Q: What does LDA give for Sn substituting for Ga (site 2 of 2) in InGa2N3 (P63mc) (1 in 12) (remark: doubtful: it includes the strain energy of another functional's geometry)?
A: The energy of substitution is 2.03 eV.

Q: What does BLYP give for a substitutional Zr impurity at the Ta site in monoclinic TaNbO5 (P2/m, no. 10) (1 in 4) (remark: doubtful: it includes the strain energy of another functional's geometry)?
A: The energy of substitution is 0.60 eV.

Task: estimate the r²SCAN result for Sb substituting for Sn in Sr3Sn2O7 (Cmcm) (1 in 4) (remark: doubtful: two programs disagree under PBEsol).
Answer: energy of substitution 1.66 eV

Q: What does r²SCAN give for P substituting for Te (site 1 of 3) in Cd5Hg2SeTe6 (Imm2) (1 in 12)?
A: The energy of substitution is 1.53 eV.

Q: What does PET-OMAD-S (machine-learned potential) give for a substitutional P impurity at the Si site (next to 3 Ge and 1 Si) in rhombohedral ordered Ge0.25Si0.75 (R3m, no. 160) (under +1.5% of biaxial strain in the (0001) plane ({111} on the underlying cubic axes), 1 in 21)?
A: The energy of substitution is 0.28 eV.

Task: estimate the r²SCAN result for a substitutional Sn impurity at the In site (site 2 of 5) in triclinic In5AlAs6 (P1, no. 1) (1 in 10) (remark: doubtful).
Answer: energy of substitution 1.14 eV

Task: estimate the r²SCAN result for a substitutional O impurity at the N site (next to 3 Si) in rhombohedral ordered Ge1.5Si1.5N4 (R3, no. 146) (1 in 16) (remark: doubtful: it includes the strain energy of another functional's geometry).
Answer: energy of substitution 0.82 eV

Task: estimate the PET-OMAD-S (machine-learned potential) result for a substitutional Se impurity at the P site in monoclinic ordered NbAs0.75P0.25 (Cm, no. 8) (1 in 6).
Answer: energy of substitution 0.56 eV

Q: What does PBE give for a substitutional Cd impurity at the Ag site (site 1 of 2) in tetragonal Ag3AsSe4 (I-42m, no. 121) (1 in 12) (remark: doubtful: it includes the strain energy of another functional's geometry)?
A: The energy of substitution is -0.88 eV.

Q: What does rev-vdW-DF2 give for a substitutional Sb impurity at the Te site in trigonal HfZrSe3Te (P3m1, no. 156) (1 in 4)?
A: The energy of substitution is 1.31 eV.

Q: What does LDA give for a substitutional Ti impurity at the Ta site in monoclinic Ta2VC3 (C2/m, no. 12) (1 in 10) (remark: doubtful: it includes the strain energy of another functional's geometry)?
A: The energy of substitution is -0.82 eV.

Task: estimate the PBE result for a substitutional N impurity at the C site (site 4 of 6) in trigonal TaSiC2 (P3m1, no. 156) (1 in 18).
Answer: energy of substitution -0.79 eV